First-principles data

formula  case  method  remark  EB(As 3d5/2) (adsorbate-free surface E_vac = 0, calibrated to one experimental line) [eV]
clean In0.5Ga0.5As(110) slab  surface As atom (bonded to Ga and 2 In, and to Si of the adsorbate; 0.5 Å below the adsorbate-free surface's top heavy atom) beside reacted Si2Cl6 (split into Cl5Si2 (on As) and Cl (on Ga)), coverage 0.69 per nm²  r2SCAN ΔSCF on r2SCAN+rVV10 geometries  its lab check passed, but had no case like this; the alloy is an ordered stand-in; its calibration, in a metal, may not carry over; other products may be lower  45.94